* hafnium silicate (HfSiO₄) (I4₁/amd, no. 141), N_O-Vac_O complex: DFT-HSE06 (remark: the host may rearrange around N_O–v_O(+7); N_O–v_O(+7) may not be converged; the host may rearrange around N_O–v_O(+6); N_O–v_O(+6) may not be converged) charge-state transition level (+7/+6) referenced to the VBM 0.24 eV, charge-state transition level (+7/+6) under the CBM 7.01 eV
* barylite-1O (BaBe₂O₇Si₂), point defect N_O, Wyckoff position 2a (0, 0.78, 0.41): DFT-HSE06 charge-state transition level (+3/+2) referenced to the VBM 0.21 eV, charge-state transition level (+3/+2) under the CBM 7.43 eV, charge-state transition level (0/-1) referenced to the VBM 2.64 eV, charge-state transition level (0/-1) under the CBM 5.00 eV